Sc11Te12Se6 (space group C2/m) by r2SCAN+rVV10 => heat of formation -1.46 eV per atom
scandium arsenide (space group P6$_3$/mmc) by PBEsol => calculated density 4.94 g/cm3, decomposition energy (negative if stable) 44 meV/atom, DOS(E$_F$) 0.16 per eV per atom